Simulation summary

H interstitial in amorphous InGaZnO4 (cooling rate 3 K/ps), 168-atom model no. 5 / HISS + transition-state theory with r2SCAN prefactors (remark: a learned potential made the glass; the activation energy is too high, to judge by measurements) / Arrhenius Ea of defect diffusivity D, charge +1, 100–400 °C: 1.06 eV / log10 of the diffusion pre-exponential factor D0 in cm²/s, charge state +1, 100 to 400 °C: -1.6
heterostructure of monolayer MoS2 on polar monolayer α-In2Se3, √7×√7 on 2×2 cells, rotated by 19°, the polar layer strained to fit, the polar layer's dipole away from MoS2, which lies on its sixfold side / rev-vdW-DF2 (remark: not checked against measurements) / E_VBM(MoS2) − E_vac(below the polar layer): -5.156 eV / conduction band offset ΔEc (MoS2 minus polar layer): 1.349 eV / conduction-band minimum (CBM) energy of MoS2, with the vacuum level below the polar layer set to zero: -3.405 eV
La- and W-codoped o-Hf0.5Zr0.5O2 (Pca2₁), La at 12.5% and W at 6.25% of the cation sublattice, zero stress, one Hf13Zr13La4W2O64 special quasirandom structure (SQS) / r2SCAN+rVV10 / cell volume normalised by the number of cation sites: 35.11 Å3 / d_polar, anion average, referenced to fluorite sites: 0.252 Å
aqueous ligand substitution [TeO(OH)5]⁻ + HF → [TeOF(OH)4]⁻ + H2O / DLPNO-CCSD(T)/CBS//B3LYP-D4 plus ωB97M-V/SMD solvation with no outer waters (remark: not checked against measurements, and ωB97M-V/SMD's mean absolute error on binding constants is 8.1 log units) / log_10 K (25 °C): 6.9
transition state of the gas-phase oxygen transfer MoO2F2 + CO → MoOF2 + CO2, S = 1 pathway / ωB97X-D3(BJ) / unsigned imaginary frequency νi: 373 1/cm / Mo–C bond length (additional bond between the reactants): 2.33 Å / Mo-C Mayer bond order (extra bond between the reactants): 0.28 / Hirshfeld group charge Q of the atoms originating from the first reactant: -0.19 e / total spin population on the atoms of the first reactant: 1.76
Al (Fm-3m, No. 225), uniaxial tension along [111] superimposed on a constant hydrostatic pressure of 8 GPa, other stress components relaxed, stress and strain relative to the hydrostatic state / DFT-r2SCAN / lateral strain ε_lat normal to the plane containing the load axis and [1-10] at 1% longitudinal tensile strain: -0.3 % / lateral strain ε_lat normal to the plane containing the load axis and [1-10] at 2.5% longitudinal tensile strain: -0.6 % / lateral strain ε_lat normal to the plane containing the load axis and [1-10] at 5% longitudinal tensile strain: -1.1 % / lateral strain ε_lat normal to the plane containing the load axis and [1-10] at 7.5% longitudinal tensile strain: -1.6 % / lateral strain ε_lat normal to the plane containing the load axis and [1-10] at 10% longitudinal tensile strain: -1.9 % / lateral strain ε_lat normal to the plane containing the load axis and [1-10] at 12.5% longitudinal tensile strain: -2.3 %
aqueous conversion of [MoO2(C3H5O3)(OH)(H2O)] (distorted octahedral, singlet, ligand bound by 1 alcohol O and 1 carboxyl O, protonated at carboxyl O) to [MoO2(C3H5O3)(OH)] (trigonal bipyramidal, singlet, ligand bound by 1 alcohol O and 1 carboxyl O, protonated at carboxyl O), balanced by liquid water; ligand, in any protonation state: L-lactate / ωB97M-V/SMD//B3LYP-D4 with no outer waters (remark: not checked against measurements) / ΔG°(25 °C): -2.8 kJ mol⁻¹
H adatom on Br-precovered, Si-terminated Mo3Si(110) (7.4 Br/nm²), A = 1.35 nm² / rev-vdW-DF2 / q_ads (Bader): -0.36 e / adsorbate-induced work function change: -0.05 eV / highest unscaled harmonic adsorbate frequency ω_max: 1196 1/cm
elementary step CH3CCH3* + O* → CH3CCH2* + OH* on W(110) / RPBE//rev-vdW-DF2 / activation barrier with respect to the separately adsorbed reactants: 1.23 eV
AlN (F-43m, No. 216), In_Al at the ISF on the (111) plane, in the q = 0 charge state / r2SCAN (VASP) (remark: not checked against measurements) / segregation energy at the site closest to the fault plane (negative = bound): 0.152 eV / minimum segregation energy among sites near the fault, negative if attractive: -0.001 eV / change in the fault energy per 1% of sites (of the Al sites, estimated for a dilute random solution): 3.0 mJ/m²
a-In-Zn-O (cation ratio In:Zn = 1:3), In atom (neighbours O at 2.07, 2.09, 2.16, 2.21 and 2.34 Å; nearest metal Zn at 3.21 Å; 2.28 Å from the defect) at an O vacancy (charge +1; the missing O was bonded to 2 In and 2 Zn; nearest metals In at 1.8 Å, In at 2.3 Å, Zn at 2.5 Å, Zn at 2.9 Å and Zn at 2.9 Å) / HSE06 on r2SCAN geometries (remark: a learned potential made the glass; it may ionize in a larger cell; this form is never the stable one in HSE06) / site-projected s spin magnetisation (PAW sphere): 0.017 electrons / α minus β p-electron population in the atom's PAW sphere: 0.008 electrons / l = 2 spin population in the atom's PAW augmentation sphere: 0.003 electrons
non-crystalline SiO2 carrying 4.1 OH per nm² of surface, Cl atom (in ClH2OSi; bonded to Si; accepting an H bond from O) of the adsorbed product of the step O-SiHCl2* + H2O → O-SiHCl(OH)* + HCl (earlier: SiHCl3 binds at O-H and loses Cl as HCl), θ = 0.69 nm⁻² / r2SCAN+rVV10 (remark: one small patch, and a learned potential made the glass; the surface is metastable, as it has a lower form; the product may have lower forms) / Cl–Si bond length: 2.07 Å / H···A hydrogen-bond length (accepted from O): 2.25 Å / vertical distance above the highest heavy atom of the adsorbate-free surface: 0.3 Å